First-principles data

According to DD-RSH-CAM, Cl replacing Se (Cl_{Se}) in GeAsSe (Pnna, orthorhombic) (remark: this method missed its lab check) has a (1+/1-) level relative to the valence band maximum of 1.64 eV and a (1+/1-) level's depth below the conduction band minimum of 0.84 eV. According to LAK on r2SCAN geometries, a Zn atom (bonded to 3 O; to 4 O without the defect; 2.55 Å from the defect) at an O vacancy holding two H (charge +2; as one H on metal and a hydroxyl; the missing O was bonded to 2 In and 1 Zn; nearest metals In at 2.0 Å, Zn at 2.5 Å, Zn at 2.8 Å, Zn at 3.7 Å and Ga at 4.0 Å) in amorphous InGaZnO4 of low density (4.75 g/cm³) (remark: such values missed their lab check; a learned potential made the glass; includes a lasting rearrangement of the glass) has a ⁶⁷Zn NQCC (C_Q) of 57.6 MHz.